Computed values

Zn2SnO4 (P4122) with 1.56% of the O atoms replaced by F (7.7×10²⁰ cm⁻³), periodic array of neutral dopants, site beside 3 Zn and 1 Sn, at the undoped r2SCAN lattice, site symmetry 1, no SOC
functional: LAK on r²SCAN geometries
remark: the same calculation in HSE06 missed its lab check; another form is close in energy, and other methods may prefer it
Fermi energy referenced to the VBM: 3.153 eV
optical band gap widening: 0.883 eV
electron optical effective mass: 0.402 m₀
Drude plasma frequency: 1.63 eV

Cl-doped cubic SrTiO3 (Pm-3m) with 2.08% of the O sites substituted (1.0×10²¹ cm⁻³), regularly spaced neutral dopants, constrained to the pristine r2SCAN cell, no SO coupling
functional: TASK on r²SCAN geometries
remark: the same calculation in HSE06 missed its lab check; forms that distort the whole host were lower
Fermi energy referenced to the VBM: 2.970 eV
electron optical effective mass: 0.767 m₀
Drude plasma frequency: 1.37 eV

MgZnO2, Pmc2₁ phase, with 6.25% of Mg replaced by Ta (1.3 × 10^21 cm^-3), ordered alloy, periodic array of neutral dopants, at the undoped r2SCAN lattice, site symmetry 1, no spin-orbit coupling
functional: TASK on r²SCAN geometries
remark: the same calculation in HSE06 missed its lab check; another form is close in energy, and other methods may prefer it
Fermi energy referenced to the VBM: 4.756 eV
optical band gap widening: 0.989 eV
electron optical effective mass: 0.701 m₀
Drude plasma frequency: 1.61 eV